When the (100) surface of Ca3HfZr2N6 (space group C2/m) (21.1 Å film) is calculated with vdW-DF3-opt2 (remark: doubtful: it includes the strain energy of another functional's geometry), the surface energy γ is 1.2 J/m^2.

When the (001) facet of PtCu (space group I41/amd, no. 141) (film 20.9 angstroms in thickness) is calculated with PET-OMat-S (machine-learned potential), the surface energy γ is 1.8 J/m^2.

We ran HSE on the (100) facet of Ti4NbGa3 (space group I4/mmm, no. 139) (film 10.9 angstroms in thickness) (remark: doubtful: it includes the strain energy of another functional's geometry) and found that its surface energy γ is 2.0 J/m^2.

When the (110) facet of AuZnGe (space group F-43m, no. 216) (film 6.4 angstroms in thickness) is calculated with optPBE-vdW (remark: doubtful: it includes the strain energy of another functional's geometry), the surface energy γ is 0.8 J/m^2.

When the (11-20) surface of MgSnF6 (space group R-3) (13.3 Å film) is calculated with r2SCAN+SOC (remark: doubtful: it includes the strain energy of another functional's geometry), the surface energy γ is 0.8 J/m^2.

We ran r²SCAN on the (110) facet of V4Mo5 (space group I4/mmm, no. 139) (film 19.4 angstroms in thickness) and found that its surface energy γ is 2.8 J/m^2.

When the (010) facet of InAlN2 (space group Pna21, no. 33) (film 10.0 angstroms in thickness) is calculated with PET-OMAD-S (machine-learned potential), the surface energy γ is 1.8 J/m^2.

We ran r²SCAN on the (110) facet of ZrPdNiSn (space group F-43m, no. 216) (film 9.1 angstroms in thickness) and found that its surface energy γ is 1.4 J/m^2.

When the (10-10) facet of Mg4Au3As (space group R-3m, no. 166) (film 4.0 angstroms in thickness) is calculated with HSE (remark: doubtful: it includes the strain energy of another functional's geometry), the surface energy γ is 0.8 J/m^2.

We ran DFT-LDA on the (11-20) surface of Ti2NbMoC4 (space group R-3m) (4.6 Å film) (remark: doubtful: it includes the strain energy of another functional's geometry) and found that its surface energy γ is 3.8 J/m^2.

When the (010) facet of IrCo5Al6 (space group Cmmm, no. 65) (film 18.2 angstroms in thickness) is calculated with HSE (remark: doubtful: it includes the strain energy of another functional's geometry), the surface energy γ is 2.5 J/m^2.

When the (110) facet of tetragonal rutile VO2 (film 6.4 angstroms in thickness) is calculated with HSE (remark: doubtful: it includes the strain energy of another functional's geometry), the surface energy γ is 0.0 J/m^2.

We ran r2SCAN+D3(BJ) on the (110) facet of Sc5ZrAu4 (space group P4/mmm, no. 123) (film 9.3 angstroms in thickness) and found that its surface energy γ is 1.5 J/m^2.

We ran r²SCAN on the (100) facet of SrAgCu (space group I-4m2, no. 119) (film 6.4 angstroms in thickness) and found that its surface energy γ is 0.8 J/m^2.

When the (11-20) surface of NiAgCu2 (space group R-3m) (3.9 Å film) is calculated with PET-OMat-S (machine-learned potential), the surface energy γ is 1.4 J/m^2.

We ran HSEsol on the (10-11) facet of Ru (film 8.2 angstroms in thickness) (remark: doubtful: it includes the strain energy of another functional's geometry) and found that its surface energy γ is 3.6 J/m^2.

When the (110) surface of Mg3Au2In (space group Pmc21) (4.0 Å film) is calculated with HSE (remark: doubtful: it includes the strain energy of another functional's geometry), the surface energy γ is 0.8 J/m^2.

We ran r2SCAN+rVV10 on the (010) surface of Ti3Ru3Ni2Al2 (space group Amm2) (4.1 Å film) and found that its surface energy γ is 2.5 J/m^2.

When the (001) facet of In2HfCl2Br4 (space group C2/m, no. 12) (film 11.9 angstroms in thickness) is calculated with MACE-MPA-0 (machine-learned potential), the surface energy γ is 0.0 J/m^2.

We ran optB86b-vdW on the (110) surface of HfZrMoZn (space group F-43m) (9.3 Å film) (remark: doubtful: it includes the strain energy of another functional's geometry) and found that its surface energy γ is 2.0 J/m^2.

We ran GGA-PBEsol on the (010) facet of PbN3Br (space group Pnma, no. 62) (film 8.4 angstroms in thickness) and found that its surface energy γ is 0.1 J/m^2.

We ran GGA-PBEsol on the (010) facet of TiNiCu2 (space group P21/m, no. 11) (film 7.5 angstroms in thickness) and found that its surface energy γ is 2.1 J/m^2.

When the (10-10) facet of Pb2Sn4S3Se3 (space group P-3m1, no. 164) (film 3.6 angstroms in thickness) is calculated with BEEF-vdW (remark: doubtful: it includes the strain energy of another functional's geometry), the surface energy γ is 0.4 J/m^2.

When the (110) surface of IrRh2Pt (space group P4/mmm) (7.6 Å film) is calculated with TM (remark: doubtful: it includes the strain energy of another functional's geometry), the surface energy γ is 3.1 J/m^2.